DFT results

At the transition-state theory on ωB97M-V//r²SCAN+rVV10 level, the reaction O-H* + SiCl4 → O-SiCl3* + HCl on amorphous SiO2 with 4.1×10¹⁴ OH/cm² (at a gas pressure of 10 Pa, in a 1.45 nm² simulation cell) (remark: r2SCAN+rVV10 missed its lab check on sticking probabilities; one patch of a glass that a learned potential made; the adsorbed and transition states count from slightly different forms of the surface; the slab has a lower form) shows an Arrhenius activation energy referenced to the adsorbed state at 250 °C of 1.12 eV and a base-10 logarithm of the unimolecular rate constant from the adsorbed state in s⁻¹ at 250 °C of 0.4.